Calculated properties

formula  symmetry  system  theory  remark  result
ScSb₃Te₆  No. 166  N_Te center, Wyck. 9e, frac. coords 0.5 0 0, defect's lowest-energy growth limit  r2SCAN+rVV10 with HSE06 band edges  -  E_f(q = +1, EF = E_VBM) 3.67 eV; E_f(q = 0, EF = E_VBM) 3.21 eV; E_f(q = -1, EF = E_VBM) 3.21 eV
LaV₃O₉  No. 11  v_O center, Wyck. 2e, frac. coords 0.07 0.25 0.35, defect's lowest-energy growth limit  r2SCAN with HSE06 band edges  further charges may be stable  E_f(q = +2, EF = E_VBM) -3.31 eV; E_f(q = +1, EF = E_VBM) -0.82 eV; E_f(q = 0, EF = E_VBM) 2.75 eV
CuIn₀.₃₅Al₀.₆₅Te₂  No. 122  random solid solution  r2SCAN+rVV10  -  ΔH_mix 3.6 meV per atom; solid-solution interaction parameter W 0.063 eV per shared site; ρ 5.59 g/cc; excess volume relative to Vegard's law 0.0 %
cotunnite-type CaH2  Pnma  Fe on Ca's site, in the growth that favours it most  r2SCAN with HSE06 band edges  further charges may be stable  E_f(q = -2, EF = E_VBM) 10.10 eV
(001)-oriented potassium calcium bromide surface  No. 62  2 Br termination above Br  r2SCAN+rVV10  -  height of occupied surface states above the valence-band maximum (VBM) 0.27 eV; energy of the lowest unoccupied surface state below the CBM 0.15 eV; direction-averaged surface stress (tensile positive) 0.2 N/m
Mg₅CdS₆  No. 12  Sᵢ center  r2SCAN with HSE06 band edges  -  PL FWHM (300 K, electron capture, initial charge +1) 0.40 eV
Ga₀.₉₃₃Au₀.₀₆₇Sb  No. 216  random solid solution  r2SCAN+rVV10  Its Au was calculated without spin, though such an ion may have a moment. In our three tests the state with spin was the lower, so these values may be a wrong state's  volume 28.4 Å³ per atom
Zr₃Ge₀.₅As₀.₅  No. 86  random solid solution  r²SCAN  -  volume 20.9 Å³ per atom
PtAs2  Pa-3  neutral As vacancy, As-rich  r²SCAN  -  defect formation energy 3.48 eV
4H-silicon carbide  No. 186  C_Si–V_Si center  r²SCAN  C_Si–v_Si(-4) may not be converged; C_Si–v_Si can rearrange into a lower defect; at or just beyond a band edge in HSE06  charge-state transition level (3-/4-) referenced to the VBM 2.79 eV
BaSnS₃  No. 62  V_S center, Wyckoff 4c, x = 0.34, y = 0.25, z = 0.5, in the chemical potential limit that most favors the defect  r2SCAN+rVV10 with HSE06 band edges  -  E_f(q = +2, EF = E_VBM) -1.07 eV; E_f(q = 0, EF = E_VBM) 1.42 eV
HoIr2  Fd-3m  (100) surface, ending in 2 Ir over Ho  r²SCAN  -  vacuum work function 4.70 eV
Cu₂CdSnSe₂S₂  No. 5  Li_Cd center, in the growth limit that most favours this defect  r2SCAN with HSE06 band edges  -  formation energy with the Fermi level at midgap 0.28 eV
NaCdAs  No. 62  V_Na center  r2SCAN with HSE06 band edges  -  charge-state transition level (0/1-) referenced to the VBM 0.02 eV; charge-state transition level (0/1-) under the CBM 0.22 eV
sulvanite-type copper vanadium telluride  -  v_Te center  r2SCAN+rVV10 with HSE06 band edges  -  charge-state transition level (1+/0) referenced to the VBM 0.64 eV; charge-state transition level (1+/0) under the CBM 0.46 eV
NASICON-type NaHf₂(AsO₄)₃  -  Hᵢ center, in the growth limit that most favours this defect  r2SCAN with HSE06 band edges  -  E_f(q = +1, EF = E_VBM) -2.13 eV; E_f(q = 0, EF = E_VBM) 1.95 eV; E_f(q = -1, EF = E_VBM) 5.07 eV